Computed values

At the optB88-vdW level, the (100) surface of ZrNbGa in P4/nmm (5.7 Å film) shows a work function Φ of 3.87 eV.
According to DFT-PBEsol, the (100) face of Fe8Ir in #139 (slab thickness = 8.5 Å) has a work function Φ of 4.10 eV.
According to EV93, the (001) face of MnAu2Ag6 in #12 (slab thickness = 12.1 Å) has a work function Φ of 3.62 eV.
At the DFT-r2SCAN level, the (11-20) face of BaMnPtO6 in #149 (slab thickness = 7.7 Å) shows a work function Φ of 5.90 eV.
At the DFT-r2SCAN level, the (10-10) face of CrPdAs in #189 (slab thickness = 22.4 Å) shows a work function Φ of 4.67 eV.
According to HISS, an ultrathin sheet of IrNi3Se8 has a work function Φ of 5.96 eV.
At the DFT-HSE06 level, the (0001) face of Pt2AuAg3 in #164 (slab thickness = 21.2 Å) shows a work function Φ of 4.75 eV.
At the r2SCAN+SOC level, the (101) face of PtCuGa4 in #123 (slab thickness = 13.5 Å) shows a work function Φ of 4.41 eV.
According to DFT-PBEsol, the (10-10) face of Mn2ZnC in #194 (slab thickness = 12.2 Å) has a work function Φ of 4.00 eV.
At the rVV10 level, an ultrathin sheet of CuZnBi in #63 (1-layer) (remark: doubtful) shows a work function Φ of 4.06 eV.
According to DFT-HSE06, the (110) face of Ti2NbCN2 in #107 (slab thickness = 6.4 Å) has a work function Φ of 2.90 eV.
According to rev-vdW-DF2, the (100) face of HfTaSi in #129 (slab thickness = 11.3 Å) has a work function Φ of 4.42 eV.
According to DFT-HSE06, the (101) face of EuFe2Si2 in #139 (slab thickness = 10.9 Å) (remark: doubtful) has a work function Φ of 4.61 eV.
According to DFT-PBEsol, the (10-10) face of SrRh2 in #194 (slab thickness = 14.0 Å) has a work function Φ of 2.64 eV.
At the DFT-HSE06 level, the (010) face of Sc5HfN6 in #12 (slab thickness = 4.7 Å) shows a work function Φ of 2.53 eV.
At the vdW-DF2 level, the (11-20) face of MoGeO2 in #166 (slab thickness = 5.6 Å) shows a work function Φ of 4.56 eV.
According to DFT (LDA), the (010) face of MoNiB2 in #11 (slab thickness = 12.1 Å) has a work function Φ of 5.27 eV.
According to DFT-PBEsol, the (001) surface of Cr2Fe5 in I4/mmm (9.6 Å film) has a work function Φ of 4.14 eV.
According to DFT (LDA), the (100) face of ordered NiGe0.25Si0.75 in #31 (slab thickness = 8.3 Å) has a work function Φ of 4.82 eV.
At the r2SCAN+SOC level, the (11-20) face of β-diniobium carbide (slab thickness = 8.1 Å) shows a work function Φ of 3.27 eV.
At the BEEF-vdW level, the (100) face of NiAu2In in #139 (slab thickness = 6.1 Å) shows a work function Φ of 4.91 eV.
At the DFT-PBEsol level, the (100) face of TaIrNiZn in #119 (slab thickness = 7.8 Å) shows a work function Φ of 4.77 eV.
According to DFT (LDA), a (11-20)-oriented film of ZrAuGa (thickness of about 9 Å, with substitution of the outermost Au by Cu) has a work function Φ of 4.10 eV.
At the BEEF-vdW level, the (100) face of YScSn in #129 (slab thickness = 10.9 Å) shows a work function Φ of 3.56 eV.
At the DFT (LDA) level, the (11-20) face of Ru7Co in #187 (slab thickness = 6.7 Å) shows a work function Φ of 4.50 eV.
At the HISS level, a (001)-oriented film of Ir2NiGe4 (around 11 Å in thickness, indices relative to the ordered structure's axes) shows a work function Φ of 4.82 eV.
At the HISS level, an ultrathin sheet of FeCuO in #129 (1-layer) (remark: not the ground state; doubtful: this k-mesh is coarse for a metal) shows a work function Φ of 4.34 eV.
At the HSE06+D3(BJ) level, an ultrathin sheet of TiSTe in #166 (2-layer-thick film) shows a work function Φ of 4.89 eV.
According to DFT-PBEsol, the (11-20) face of Mn2Rh3Sb in #164 (slab thickness = 8.7 Å) has a work function Φ of 4.71 eV.
At the DFT-PBEsol level, the (100) surface of MgAuZn2 in I4/mmm (10.1 Å film) shows a work function Φ of 4.24 eV.
At the DFT-r2SCAN level, the (110) face of LaCu2F6 in #12 (slab thickness = 14.7 Å) shows a work function Φ of 4.66 eV.
According to DFT-r2SCAN, the (100) face of vanadium dioxide in #87 (slab thickness = 15.0 Å) has a work function Φ of 5.98 eV. Experimentally, VO2 (P21/c) has a work function of 4.81 eV.